Formula	Space group	Method	Computed VBM–CBM gap [eV]
tetragonal CeCs2Se2Cl2	I4/mmm, #139	DFT-HSE06	0.99